DFT results

rev-vdW-DF2 gives O₃ adsorbed on a Ru(0001) slab already carrying 3.1 Me-amd per nm² (1.59 nm² cell, Me-amd: N,N'-dimethylacetamidinate) (remark: includes a transfer of charge that depends on the cell, and is probably overstated; an adsorbed state may be short-lived; only a state on top of the layer, and a chemisorbed one may have been missed; it may split as it lands) a longest O-O bond length within the adsorbate of 1.38 Å.